We ran DFT (r2SCAN) on N on O's site in rutile GeO2 (space group P42/mnm) (charge -1, atom: Ge with 1 N at 1.82 Å and 5 O at 1.90 to 1.94 Å, 1.8 Å from the defect) and found that its Bader charge of Ge (ground state) is 2.50 e and its change in the Bader charge of Ge (from the perfect crystal) is -0.08 e.
When the gas-phase ion-pair formation e⁻ + CF3COMe → CF3CO⁻ + CH3⁺ + e⁻ (parent molecule: 1,1,1-trifluoroacetone) is calculated with r2SCAN-D4//ωB97X-D3(BJ) (remark: not checked against measurements), the thermochemical threshold energy at 0 K is 12.34 eV.